r2SCAN+rVV10 run on Sr3Fe2O4I2 (I4/mmm) finished: net magnetic moment μ = 0.7 Bohr magnetons per atom
r2SCAN meta-GGA run on tetragonal NiCa₂O₄ (I4/mmm, #139), AFM, alternating (101) planes finished: net magnetic moment μ = 0.0 Bohr magnetons per atom
PBEsol+D3(BJ) run on SnHgZn2S4 (I-42m), -3% biaxial strain in the (001) plane finished: calculated minimum direct band gap = 1.414 eV
PBEsol+DMFT run on tetragonal Fe₂TiSr₃O₉ (P4/mmm, #123), [110] axis strained uniaxially by -0.8% finished: calculated bandgap = 0.0 eV
HSE12s run on tetragonal InHfSc₂ (P4/mmm, #123) finished: C13 = 71.26 GPa, C33 = 89.05 GPa, C44 = 87.49 GPa, Poisson's ratio ν_H in the Hill approximation = 0.261, v_L (polycrystal) = 4.469 km/s, shear sound speed (polycrystalline) = 2.542 km/s
r2SCAN meta-GGA run on rhombohedral AuSr₈N₄ (R-3m, #166), under +1.2% shear between [11-20] and [0001] finished: electronic DOS in a window of about ±0.4 eV centered on the Fermi energy = 0.240 states/eV per atom, energy relative to the unstrained structure = 0.148 meV per atom, shear stress component = 0.102 GPa
HISS run on C7H13Cl2N (P212121), at 1 GPa finished: calculated bandgap = 7.2 eV
MS-B86bl run on orthorhombic Ni₃Rh (Pmmn, #59) (remark: doubtful: it includes the strain energy of another functional's geometry) finished: heat of formation = 0.0 eV/atom
DFT (PBEsol) run on tetragonal MoGeO₄ (P-42₁m, #113) (remark: doubtful) finished: energy relative to the ordered I41md structure = 0.932 meV per atom
DFT (PBEsol) run on Mg3Cd3SSe5 (P3m1) finished: heat of formation = -0.9 eV/atom
vdW-DF3-opt2 run on GaB4P4Sb (Imm2) finished: heat of formation = -0.1 eV/atom
r2SCAN meta-GGA run on rhombohedral SnIn₂FeO₆ (R3, #146) (remark: doubtful: the run may have ended in a false, metastable or unconverged electronic or spin state) finished: net magnetic moment μ = 0.4 Bohr magnetons per atom
DFT-LDA run on rhombohedral BSe (R-3m, #166), pressure: 2 GPa finished: CBM effective mass = 0.32 m0
HSE06 hybrid DFT run on rhombohedral TlKBr₂ (R-3m, #166) finished: volume = 38 Å³/atom
DFT (PBEsol) run on hexagonal InAg₃AuNi (P-6m2, #187), with the lattice vectors of NiAuCu₃In finished: calculated bandgap = 0.0 eV
r2SCAN+rVV10 run on WMo3S2Te6 (Imm2), +0.5% biaxial strain in the (010) plane finished: unit cell dimension a = 3.461 Å, length of lattice vector b = 28.20 Å, lattice constant c = 5.970 Å, density ρ = 7.418 g/cm³, average nearest-neighbor distance = 2.622 Å, shortest Mo–neighbor distance in the first coordination shell = 2.434 Å